Simulation summary

Crystal  Space group  Theory  Remark  Result  measured
orthorhombic RbLi2BrCl2  Immm, orthorhombic  PBEsol  -  shear modulus (VRH average) 11.41 GPa; modulus of elasticity (Hill average) 29.34 GPa; Poisson's ratio (Hill) 0.286; longitudinal wave velocity of the polycrystalline aggregate 3.620 km/s; polycrystalline shear wave velocity 1.981 km/s  -
KCuF6  R-3  PET-MAD-S 1.6 (machine-learned potential)  -  shear modulus (VRH average) 7.63 GPa; modulus of elasticity (Hill average) 20.69 GPa; stiffness matrix element C11 42.01 GPa; stiffness matrix element C12 16.86 GPa; stiffness matrix element C13 12.29 GPa; stiffness matrix element C33 48.71 GPa  -
Ba3SrTa2O9  P-3m1  PBEsol  -  shear modulus (VRH average) 50.92 GPa; modulus of elasticity (Hill average) 130.7 GPa; stiffness matrix element C11 209.2 GPa; stiffness matrix element C12 75.60 GPa; stiffness matrix element C13 73.04 GPa  -
rhombohedral Cd5Hg2Te7  R3m, rhombohedral  Stillinger-Weber (force field)  -  shear modulus (VRH average) 18.24 GPa; modulus of elasticity (Hill average) 47.89 GPa; stiffness matrix element C11 69.09 GPa; stiffness matrix element C12 30.52 GPa; stiffness matrix element C13 28.07 GPa; stiffness matrix element C33 71.43 GPa  -
Ca3MgZn2N2Bi2  Pm  PET-OMat-S (machine-learned potential)  doubtful: it relaxed to a cell whose proportions differ from the given one's by over 8%  shear modulus (VRH average) 18.37 GPa; modulus of elasticity (Hill average) 47.89 GPa; Poisson's ratio (Hill) 0.304; longitudinal wave velocity of the polycrystalline aggregate 3.456 km/s; polycrystalline shear wave velocity 1.835 km/s; θD from the mean sound velocity 218.0 K  -
RbSnBi  P63mc  LDA  -  shear modulus (VRH average) 12.53 GPa; modulus of elasticity (Hill average) 31.89 GPa; stiffness matrix element C11 44.05 GPa; stiffness matrix element C12 19.93 GPa; stiffness matrix element C13 13.94 GPa; stiffness matrix element C33 31.15 GPa  -
orthorhombic ZnSiSbP  I212121, orthorhombic  MACE-MPA-0 (machine-learned potential)  -  shear modulus (VRH average) 25.39 GPa; modulus of elasticity (Hill average) 67.42 GPa; Poisson's ratio (Hill) 0.328; longitudinal wave velocity of the polycrystalline aggregate 4.773 km/s; polycrystalline shear wave velocity 2.416 km/s; θD from the mean sound velocity 281.5 K  -
trigonal dithallium sulfide  P-3m1, trigonal  PET-OMAD-S (machine-learned potential)  -  shear modulus (VRH average) 7.79 GPa; modulus of elasticity (Hill average) 20.72 GPa; stiffness matrix element C11 35.10 GPa; stiffness matrix element C12 12.90 GPa; stiffness matrix element C13 18.27 GPa; stiffness matrix element C33 20.16 GPa  -
monoclinic As2SSe2  C2/m, monoclinic  PET-OMAD-S+D3(BJ) (machine-learned potential)  -  shear modulus (VRH average) 28.32 GPa; modulus of elasticity (Hill average) 70.64 GPa; Poisson's ratio (Hill) 0.247  -
rhombohedral EuPtAl2  R3m, rhombohedral  MACE-MPA-0 (machine-learned potential)  -  shear modulus (VRH average) 35.51 GPa; modulus of elasticity (Hill average) 90.76 GPa; relative total energy (Cmcm phase taken as zero) 95.67 meV/atom; Poisson's ratio (Hill) 0.278; longitudinal wave velocity of the polycrystalline aggregate 3.921 km/s; polycrystalline shear wave velocity 2.175 km/s  -
tetragonal PbZnSe2  P4/mmm, tetragonal  PET-OMat-S (machine-learned potential)  -  shear modulus (VRH average) 24.82 GPa; modulus of elasticity (Hill average) 63.81 GPa; stiffness matrix element C11 81.45 GPa; stiffness matrix element C12 45.76 GPa; stiffness matrix element C13 21.16 GPa; stiffness matrix element C33 107.2 GPa  -
Sr3SnSe  Pm-3m  optB86b-vdW  -  shear modulus (VRH average) 19.16 GPa; modulus of elasticity (Hill average) 47.45 GPa; stiffness matrix element C11 82.47 GPa; stiffness matrix element C12 4.11 GPa; stiffness matrix element C44 11.34 GPa; Poisson's ratio (Hill) 0.238  -
trigonal Fe3CoPdMn  P3m1, trigonal  PBEsol  -  shear modulus (VRH average) 66.50 GPa; modulus of elasticity (Hill average) 173.4 GPa; stiffness matrix element C11 250.4 GPa; stiffness matrix element C12 97.85 GPa; stiffness matrix element C13 89.09 GPa; stiffness matrix element C33 271.2 GPa  -
monoclinic CuCo5  C2/m, monoclinic  SevenNet-l3i5 (machine-learned potential)  -  shear modulus (VRH average) 70.55 GPa; modulus of elasticity (Hill average) 186.9 GPa; Poisson's ratio (Hill) 0.325; longitudinal wave velocity of the polycrystalline aggregate 5.484 km/s; polycrystalline shear wave velocity 2.795 km/s; θD from the mean sound velocity 419.5 K  -
LaPt2Ni  P4/mmm  PET-OMat-S (machine-learned potential)  -  shear modulus (VRH average) 49.05 GPa; modulus of elasticity (Hill average) 131.0 GPa; stiffness matrix element C11 182.7 GPa; stiffness matrix element C12 94.79 GPa; stiffness matrix element C13 108.2 GPa; stiffness matrix element C33 208.4 GPa  -
rhombohedral ordered Mg0.5Zn0.5S0.25Te0.75  R3m, rhombohedral  PBEsol  -  shear modulus (VRH average) 16.03 GPa; modulus of elasticity (Hill average) 42.95 GPa; stiffness matrix element C11 66.33 GPa; stiffness matrix element C12 31.97 GPa; stiffness matrix element C13 30.05 GPa  -
Zn3SeTe2  C2/c  MACE-MPA-0 (machine-learned potential)  -  shear modulus (VRH average) 17.26 GPa; modulus of elasticity (Hill average) 44.73 GPa; Poisson's ratio (Hill) 0.295; longitudinal wave velocity of the polycrystalline aggregate 3.057 km/s; polycrystalline shear wave velocity 1.648 km/s; θD from the mean sound velocity 192.3 K  -
monoclinic RuZr5N5  C2/m, monoclinic  PET-OMAD-S (machine-learned potential)  -  shear modulus (VRH average) 102.6 GPa; modulus of elasticity (Hill average) 265.6 GPa; Poisson's ratio (Hill) 0.295; longitudinal wave velocity of the polycrystalline aggregate 6.808 km/s; polycrystalline shear wave velocity 3.672 km/s; θD from the mean sound velocity 526.6 K  -
Li7Cu  Pmmm  PET-OMat-S (machine-learned potential)  doubtful: it relaxed to a cell whose proportions differ from the given one's by over 8%  shear modulus (VRH average) 5.66 GPa; modulus of elasticity (Hill average) 15.28 GPa; Poisson's ratio (Hill) 0.350; longitudinal wave velocity of the polycrystalline aggregate 4.297 km/s; polycrystalline shear wave velocity 2.066 km/s; θD from the mean sound velocity 266.1 K  -
trigonal RbLiGeF6  P312, trigonal  BEEF-vdW  -  shear modulus (VRH average) 12.34 GPa; modulus of elasticity (Hill average) 32.15 GPa; stiffness matrix element C11 48.66 GPa; stiffness matrix element C12 21.37 GPa; stiffness matrix element C13 16.47 GPa  -
Li6AsBi  P-6m2  LDA  -  shear modulus (VRH average) 26.19 GPa; modulus of elasticity (Hill average) 62.09 GPa; stiffness matrix element C11 79.84 GPa; stiffness matrix element C12 21.09 GPa; stiffness matrix element C13 2.15 GPa  -
hexagonal cadmium(II) telluride  P6422, hexagonal  r2SCAN  -  shear modulus (VRH average) 18.56 GPa; modulus of elasticity (Hill average) 49.06 GPa; stiffness matrix element C11 66.46 GPa; stiffness matrix element C12 29.74 GPa; stiffness matrix element C13 36.97 GPa  CdTe (F-43m): shear modulus = 14.2 GPa, Young's modulus = 38.4 GPa
KHg4Bi3  P4/mmm  PET-OMat-S (machine-learned potential)  -  shear modulus (VRH average) 4.46 GPa; modulus of elasticity (Hill average) 12.77 GPa; stiffness matrix element C11 45.78 GPa; stiffness matrix element C12 23.30 GPa; stiffness matrix element C13 25.69 GPa; stiffness matrix element C33 37.73 GPa  -
trigonal Ru3NiGa2  P-3m1, trigonal  PET-OMat-S (machine-learned potential)  -  shear modulus (VRH average) 93.51 GPa; modulus of elasticity (Hill average) 243.7 GPa; stiffness matrix element C11 365.1 GPa; stiffness matrix element C12 140.2 GPa; stiffness matrix element C13 113.3 GPa; stiffness matrix element C33 393.7 GPa  -